Simulation summary

Crystal, Case, Functional, Remark, "Mean domain-wall motion barrier (rigid planar wall, one step) [mJ/m²]"
the 180° domain wall on (100) in tetragonal PbTi0.500Zr0.500O3, one random arrangement of 180 sites, HSE06 on r2SCAN+rVV10 geometries, not checked against measurements; the walls aren't all flat; may not be converged with the cell's length, 44
180° ferroelectric domain wall lying in the (10-10) plane of wurtzite Al0.833Mg0.083Ti0.083N, "the zigzag inversion boundary IDB*, one random arrangement of 216 sites", LDA on r2SCAN+rVV10 geometries, not checked against measurements; the path didn't fully converge, 369